[r2SCAN+rVV10] free-standing (100) slab of antipolar orthorhombic (Pbca) ZrO₂ with 6 cation layers, H₂O adsorbed on both surfaces at 4 per 27 Å² each, indexed to lattice parameters 10.1, 5.3 and 5.1 Å (remark: not checked against measurements): vertical distance from cation layer 1 to cation layer 2, counted from the surface and averaged over the upper and lower faces = 2.318 angstrom, vertical distance from cation layer 2 to cation layer 3, counted from the surface and averaged over the upper and lower faces = 2.708 angstrom, vertical distance from cation layer 3 to cation layer 4, counted from the surface and averaged over the upper and lower faces = 2.327 angstrom
[r2SCAN+rVV10] a free-standing (100) film of 12 cation layers cut from antipolar orthorhombic (Pbca) Hf0.5Zr0.5O2, indexed on a 10.0 × 5.2 × 5.1 Å cell, Hf and Zr in alternate planes, bare (remark: not checked against measurements): vertical distance from cation layer 1 to cation layer 2, counted from the surface and averaged over the upper and lower faces = 2.261 angstrom, vertical distance from cation layer 2 to cation layer 3, counted from the surface and averaged over the upper and lower faces = 2.702 angstrom, vertical distance from cation layer 3 to cation layer 4, counted from the surface and averaged over the upper and lower faces = 2.309 angstrom, vertical distance from cation layer 4 to cation layer 5, counted from the surface and averaged over the upper and lower faces = 2.698 angstrom, vertical distance from cation layer 5 to cation layer 6, counted from the surface and averaged over the upper and lower faces = 2.310 angstrom, vertical distance from cation layer 6 to cation layer 7, counted from the surface and averaged over the upper and lower faces = 2.697 angstrom
[r2SCAN+rVV10] isolated slab with 6 metal-atom layers built from bulk P42/nmc HfO₂ in the (110) orientation, NH₃ adsorbed on both surfaces at 1 per 26 Å² each, indexed to lattice parameters 3.6, 3.6 and 5.2 Å (remark: not checked against measurements; the film left that phase as it relaxed, and what it became depends on the search): vertical distance from cation layer 1 to cation layer 2, counted from the surface and averaged over the upper and lower faces = 2.625 angstrom, vertical distance from cation layer 2 to cation layer 3, counted from the surface and averaged over the upper and lower faces = 2.631 angstrom, vertical distance from cation layer 3 to cation layer 4, counted from the surface and averaged over the upper and lower faces = 2.632 angstrom